First-principles data

1. Ga3In2N2Sb3 in R3m: HSE06 calculated band gap 0.0 eV
2. Ti2ZrBaO7 in C2: r2SCAN-L formation energy -3.3 eV/atom
3. AlGaIn2Sb4 in Amm2, +1% (001) biaxial strain: r2SCAN lowest optical phonon at the zone centre (negative if imaginary) 36.54 cm⁻¹
4. FeKSe2 in C2/c, +0.75% (001) biaxial strain: r2SCAN magnetic moment 0.0 μB/atom
5. MgZn5S4Se2 in P3m1, at 2 GPa: evGW0@PBEsol calculated band gap 3.0 eV
6. Nb2BaAg2O7 in I4/mmm: r2SCAN volume 14 Å³/atom
7. Ag3ZnTi4Zr4 in I4mm: r2SCAN+SOC formation energy -0.1 eV/atom
8. Pt2Co3 in P-3m1, -1.5% (0001) biaxial strain: SOGGA11 volume 13 Å³/atom
9. Au3Co3Fe in Cm, uniaxial strain ε = -1.5% along [100]: PBEsol longest distance from Au to its first shell of neighbours 2.896 Å, mean transverse strain 0.621 %
10. Ni3ZnO4 in Pm-3n: r2SCAN density of states within about 0.4 eV of the Fermi level 0.275 states/eV per atom
11. L12 SnPt3 in Pm-3m, [110]–[001] shear strain: +5.4%: HISS density of states within about 0.2 eV of the Fermi level 0.224 states/eV per atom, mean Fermi velocity 4.072 10⁵ m/s, energy relative to the unstrained cell 14.16 meV/atom, shear stress 5.142 GPa
12. SnSiN2 in Ima2: PBEsol hole mass (harmonic mean over directions) 0.501 m_e
13. Ni4Ta3 in I4/mmm, +1.6% (110) biaxial strain: EAM (force field) (remark: doubtful: it relaxed to a cell whose proportions differ from the given one's by over 8%) volume 14 Å³/atom
14. octafluoronaphthalene (C10F8), at p = 1.5 GPa: PBEsol+D3(BJ) calculated smallest direct gap 2.944 eV
15. Al5PtCo2Ir2 in C2/m: PET-OMat-S (machine-learned potential) shear modulus (Hill average) 71.42 GPa, Young's modulus (Hill average) 190.6 GPa, Poisson's ratio (Hill average) 0.335, longitudinal speed of sound in a polycrystal 5.238 km/s, transverse speed of sound in a polycrystal 2.612 km/s, elastic Debye temperature 369.2 K
16. Co4Fe3Si2 in P-3m1: EV93 magnetic moment 1.4 μB/atom